formula, space group, case, method, remark, result, expt.
EuBe3O4, P-62c, -, DFT-r2SCAN, -, maximum local moment m_max 6.77 Bohr magnetons; magnetization 1.01 T; ferromagnetic stabilization energy relative to the lowest competing magnetic order 2 meV per magnetic atom, -
LiScS2, "R-3m, No. 166", -, "PBEsol, Reuss's bound at 300 K", -, PBEsol-calculated K_Reuss at 300 K 53 GPa, -
NiVO3, "P-1, No. 2", "u: 9.0, double counting: following, kelvin: 600", PBEsol+DMFT at 600 K with U = 9 eV, -, "magnetic-ion character at the poorer band edge in DMFT, set to 0 if gapless or if a wide band determines the gap 81 %", -
BaCrCl4, "I4_1/a, No. 88", -, DFT-PBE, -, net spin moment 0.00 Bohr magnetons per atom, -
VAu3, "P4/mmm, No. 123", -, DFT (LDA), -, average volume per atom 15.6 A^3/atom, -
CoI2, P42/nmc, -, r2SCAN+rVV10, -, E_form -0.25 eV per atom, CoI2 (P-3m1): formation enthalpy = -88.7 kJ/mol (298 K)
SrBiCuOSe2, P21/m, -, DFT-HSE06, -, calculated minimum direct band gap 2.05 eV, -
V11Ga5, "I422, No. 97", -, DFT-PBE, -, average volume per atom 14.1 A^3/atom, -
KNiCoF6, "Cccm, No. 66", -, r2SCAN+U, -, net spin moment 0.00 Bohr magnetons per atom, -
CaFeVO5, "C2/c, No. 15", -, DFT-r2SCAN, -, largest altermagnetic splitting between spin-up and spin-down bands 0.20 eV; average altermagnetic (AM) splitting of opposite-spin bands 0.041 eV; energy of the lowest non-altermagnetic order relative to the lowest altermagnetic order 2.3 meV per magnetic atom, -
KCrOF4, "I4, No. 79", -, r2SCAN+U, -, average volume per atom 19.6 A^3/atom, -
TiTcO4, "Cmmm, No. 65", -, r2SCAN+U, -, decomposition energy (negative if stable) 11 meV/atom, -
VO2F, "Cc, No. 9", -, r2SCAN+U+rVV10, -, E_form -2.40 eV per atom, -
CuHg2AsSe4, "Cm, No. 8", -, DFT-HSE06, -, calculated bandgap energy 1.48 eV, -
LiSiBO4, "I-4, No. 82", -, DFT-HSE06, -, net spin moment 0.00 Bohr magnetons per atom, -
KFeO2, "P3_121, No. 152", -, DFT-HSE06, -, calculated bandgap energy 4.48 eV, -
Sr2FeH6, "Fm-3m, No. 225", -, DFT-PBE, -, net spin moment 0.00 Bohr magnetons per atom, -
Ag3SCl, "Pm-3m, No. 221", -, DFT-r2SCAN, -, net spin moment 0.00 Bohr magnetons per atom, -
NaLa2TaO6, "R-3, No. 148", -, r2SCANh, -, calculated minimum direct band gap 5.58 eV; density 6.98 g cm⁻³; decomposition energy (negative if stable) 41 meV/atom, -
BaFe3O6, Cmcm, -, r2SCAN+rVV10, the magnetic order is undecided, net spin moment 0.40 Bohr magnetons per atom, -
La4BiO4Br, "Cmmm, No. 65", -, r2SCAN+rVV10, -, E_form -3.19 eV per atom, -
Be2(CO3)F2, "Pba2, No. 32", -, DFT-r2SCAN, -, ion-clamped dielectric constant (r²SCAN) 2.10, -
MnCrO4, "Cmcm, No. 63", -, r2SCAN+U, -, maximum local moment m_max 4.06 Bohr magnetons; magnetization 0.77 T, "Mn0.5Cr0.5O2 (alloy, orthorhombically distorted rutile, CaCl2 type, Pnnm): saturation moment per atom = 0.107 μB"
LiAs4O6Cl, "R-3m, No. 166", -, r2SCAN+rVV10, -, density 3.43 g cm⁻³; decomposition energy (negative if stable) 221 meV/atom; cohesive energy 3.91 eV per atom, -